Compound	Symmetry	System	Method	Remark	Substitution energy E_sub [eV]
h-gallium(II) telluride	-	substitutional Ir on the Te site (Ir_Te), sublattice concentration 1/16	rVV10	-	2.59
SC16 gallium(III) arsenide	Pa-3	substitutional Cd on the Ga site (Cd_Ga), sublattice concentration 1/16	DFT-HSE06	doubtful: it includes the strain energy of another functional's geometry	0.90
calcium chromium fluoride (CaCrF5)	C2/m	substitutional Fe on the Cr site (Fe_Cr) (site 1 of 2), sublattice concentration 1/4	DFT-HSE06	doubtful: it includes the strain energy of another functional's geometry	1.63
Mg3Zn5S5Se3	Pm	substitutional P on the Se site (P_Se) (site 3 of 3), sublattice concentration 1/6	DFT-r2SCAN	-	2.37
Ge5Si	P-1	substitutional Al on the Ge site (Al_Ge) (site 5 of 5), sublattice concentration 1/20	BEEF-vdW	-	0.34
calcium iridium oxide (Ca2Ir2O7)	I41/amd	substitutional S on the O site (S_O) (next to 2 Ir), sublattice concentration 1/28	DFT-PBEsol	-	2.65
cubic calcium metasilicate perovskite	-	substitutional Sn on the Si site (Sn_Si), sublattice concentration 1/8	DFT-HSE06	doubtful: it includes the strain energy of another functional's geometry	4.78
zirconium titanium selenide (Zr3TiSe8)	R-3m	substitutional In on the Zr site (In_Zr), sublattice concentration 1/6	r²SCAN+D3(BJ)	-	3.94
uranium rhenium boride (UReB3)	P63/mmc	substitutional Sc on the U site (Sc_U), sublattice concentration 1/12	rMS-RPBEl	doubtful: it includes the strain energy of another functional's geometry	0.19
Zr3AlC2 MAX phase	-	substitutional Cd on the Zr site (Cd_Zr) (6-fold site), sublattice concentration 1/18	vdW-DF3-opt1	doubtful: it includes the strain energy of another functional's geometry	5.88
TaNb3Al12 intermetallic	P2/m	substitutional Ni on the Al site (Ni_Al) (site 1 of 6), sublattice concentration 1/24	DFT-HSE06	-	0.83
TiNi7 intermetallic	Fm-3m	substitutional Mn on the Ti site (Mn_Ti), sublattice concentration 1/4	SevenNet-l3i5 (machine-learned potential)	-	1.67
Ca2RhPdSn4 intermetallic	Amm2	substitutional Ag on the Rh site (Ag_Rh), sublattice concentration 1/4	DFT-PBEsol	-	1.11
Zr5Ru intermetallic	C2/m	substitutional Ti on the Zr site (Ti_Zr) (13-fold site), sublattice concentration 1/30	rev-vdW-DF2	doubtful: it includes the strain energy of another functional's geometry	0.26
ZnS	P3m1	Na substituting for Zn (site 2 of 8), 1 in 24	DFT-r2SCAN	-	1.36
yttrium aluminum oxide (Y3AlO)	Pm-3m	substitutional Ta on the Y site (Ta_Y), sublattice concentration 1/24	BEEF-vdW	doubtful	2.26
andalusite (Al2SiO5)	-	substitutional Ni on the Al site (Ni_Al) (6-fold site), sublattice concentration 1/8	DFT-HSE06	-	5.29
BaHf3N4	P63/mmc	Ti substituting for Hf (site 2 of 2), 1 in 18	DFT-r2SCAN	-	0.60
Ag3Cu2InSn2 intermetallic	Pm	substitutional Au on the Ag site (Au_Ag) (next to 2 Ag, 4 Cu, 2 In and 3 Sn), sublattice concentration 1/12	PET-OMat-S (machine-learned potential)	-	-0.31
palmierite-type strontium orthovanadate	-	substitutional Ti on the Sr site (Ti_Sr) (10-fold site), sublattice concentration 1/6	DFT-PBEsol	-	3.92
strontium gold copper germanide (SrAuCuGe2)	I-4m2	substitutional Sn on the Ge site (Sn_Ge), sublattice concentration 1/10	r²SCAN-L	doubtful: it includes the strain energy of another functional's geometry	0.04
Ni6AuIn4Bi intermetallic	P-6m2	substitutional Cd on the In site (Cd_In) (site 2 of 3), sublattice concentration 1/12	DFT-HSE06	-	0.73
A15 Nb3Au	-	substitutional W on the Nb site (W_Nb), sublattice concentration 1/24	PET-OMAD-S (machine-learned potential)	-	0.67
Sn2S3Se	P3m1	substitutional As on the S site (As_S) (site 4 of 6), sublattice concentration 1/18	r²SCAN+D3(BJ)	-	2.16
Ag2Cr2SiS6	C2/m	I substituting for S (3-fold site), 1 in 18	DFT-PBEsol	not the ground state	0.43
Ge5Si3C6	Cm	substitutional Sb on the Ge site (Sb_Ge) (site 4 of 5), sublattice concentration 1/15	DFT-PBEsol	-	2.09
Sr2SnO4 (strontium orthostannate)	Cmce	substitutional Lu on the Sr site (Lu_Sr), sublattice concentration 1/8	DFT-HSE06	doubtful: it includes the strain energy of another functional's geometry	0.58
strontium silver copper phosphide (Sr2AgCu3P4)	C222	substitutional Au on the Cu site (Au_Cu) (5-fold site), sublattice concentration 1/9	DFT-HSE06	-	0.32
BaZn2Ga6 intermetallic	P4/mmm	substitutional Ge on the Ga site (Ge_Ga) (10-fold site), sublattice concentration 1/24	DFT (LDA)	doubtful: it includes the strain energy of another functional's geometry	0.36
scandium iron germanide (ScFe6Ge4)	R-3m	substitutional Al on the Ge site (Al_Ge) (10-fold site), sublattice concentration 1/16	DFT-r2SCAN	not the ground state	-0.03
scandium bismuth aluminum oxide (ScBi2AlO6)	P21/c	substitutional Pb on the Bi site (Pb_Bi), sublattice concentration 1/8	DFT-PBEsol	-	1.10
lanthanum palladium selenide (LaPd4Se2)	P42/mnm	substitutional Cl on the Se site (Cl_Se), sublattice concentration 1/8	DFT-HSE06	-	0.65